Simulation summary

Ag3CoF6 [Immm] | r2SCAN + SOC | valence spin splitting 0.00 meV | valence spin splitting coefficient α 0.00 eV Å | conduction spin splitting 0.00 meV | conduction spin splitting coefficient α 0.00 eV Å
CsMgAuSe2 [Cmme] | r2SCAN + SOC | valence spin splitting 0.00 meV | valence spin splitting coefficient α 0.00 eV Å | conduction spin splitting 0.00 meV | conduction spin splitting coefficient α 0.00 eV Å